Simulation summary

orthorhombic Sn2Te3 (Pnma, orthorhombic) was studied in hybrid DFT (HSE06) (remark: without spin-orbit coupling), where its calculated VBM–CBM gap equals 0.1 eV.
the (100) Al2ZnO4 spinel surface (Fd-3m, cubic) (another cut) was studied in DFT (r2SCAN) (remark: may be polar), where its E_surf equals 2.3 J m⁻².
Within Meep, on r²SCAN, orthorhombic PbTi3N (Cmcm, orthorhombic) is found to have a wire-grid polarisation extinction ratio for 365 nm light of 29.8 dB and a wire-grid transmission for the passed polarisation at 365 nm of 65 %.
tetragonal Fe8Co3ZnO16 (P-4m2, tetragonal) was studied in r²SCAN+U with independent particles and r²SCAN+U's gap, where absorption reaches 1 per μm (remark: by direct transitions alone, 1.27 eV above the indirect gap), where its photon energy at which the absorption coefficient reaches 1 μm⁻¹ equals 2.25 eV.